Calculated properties

transition-state theory on optB88-vdW//r2SCAN+rVV10 predicts that the reaction C2H5* + H2O → C2H6O + H* at a full inhibitor layer of iodoethane (bound by EtI → C2H5* + I*; 1.7 per nm²) on amorphous HfO2 with 6.7 OH per nm² (1.19 nm² cell, gas at 10 Pa) (remark: r2SCAN+rVV10 missed its lab check on layers' densities and losses; one patch of a glass that a learned potential made; other bonds change too) has a log₁₀ of the net reaction rate per surface site (s⁻¹) at 150 °C, side reactions ignored of -12.1, a log₁₀ of the net reaction rate per surface site (s⁻¹) at 250 °C, side reactions ignored of -9.6, a log₁₀ of the net reaction rate per surface site (s⁻¹) at 350 °C, side reactions ignored of -7.9 and a log₁₀ of the net reaction rate per surface site (s⁻¹) at 450 °C, side reactions ignored of -6.7.